{"formula": "β-Si3N4(0001) with 6.0 NH2 and 6.0 NH per nm²", "case": "reaction Si-N-H* + WF6 → Si-N-WF5* + HF (next cycle's ligand exchange; following N-H* + SiCl4 → N-SiCl3* + HCl and then N-SiCl3* + NH3 → N-SiCl2(NH2)* + HCl and then N-SiCl2(NH2)* + NH3 → N-SiCl(NH2)2* + HCl and then N-SiCl(NH2)2* + NH3 → N-Si(NH2)3* + HCl; the grafted Si is bonded to one NH of the surface), 1.50 nm² cell", "xc": "HSE06-D3(BJ)//r2SCAN+rVV10 with a ωB97M-V cluster correction", "remark": "not checked against measurements", "reactant Ead (negative for exothermic adsorption) [eV]": -1.13, "reaction energy from separated reactants to separated products [eV]": -0.05, "energy of reaction with all products still adsorbed, relative to the isolated reactants [eV]": -0.45, "desorption energy of the gaseous byproduct [eV]": 0.40}
{"formula": "monolayer MoS2, with one top S in 16 missing", "case": "reaction ZnEt2 → ZnEt* + Et* (dissociative adsorption), 1.40 nm² cell", "xc": "r2SCAN+rVV10", "remark": "not checked against measurements", "pre-reaction adsorption energy, negative when bound [eV]": -0.60, "best-site reaction energy, separated reactants to product (best of the sites found) [eV]": 0.30}